We ran r²SCAN on a Ga atom (bonded to 4 O; 3.46 Å from the defect) at an O vacancy (charge 0; the missing O was bonded to 1 In and 3 Zn; nearest metals Zn at 1.7 Å, Zn at 1.9 Å, In at 2.0 Å, Zn at 2.5 Å and Ga at 3.5 Å) in amorphous InGaZnO4 (remark: not checked against measurements; a learned potential made the glass; it may ionize in a larger cell; with the core hole its sign may differ) and found that its Ga 1s XPS binding energy shift (initial-state approximation) referenced to the mean of all Ga sites in the defect-free film is -0.05 eV and its initial-state ΔBE(Ga 1s) vs. the same atom without the defect is 0.00 eV.
When a Ga atom (bonded to 4 O; 3.14 Å from the defect) at an O vacancy (charge 0; the missing O was bonded to 3 Ga; nearest metals Ga at 1.6 Å, Ga at 1.6 Å, Ga at 3.0 Å, Ga at 3.1 Å and Ga at 3.8 Å) in amorphous Ga2O3 is calculated with r²SCAN (remark: not checked against measurements; a learned potential made the glass; with the core hole its sign may differ), the Ga 1s XPS binding energy shift (initial-state approximation) referenced to the mean of all Ga sites in the defect-free film is -0.48 eV and the initial-state ΔBE(Ga 1s) vs. the same atom without the defect is -0.39 eV.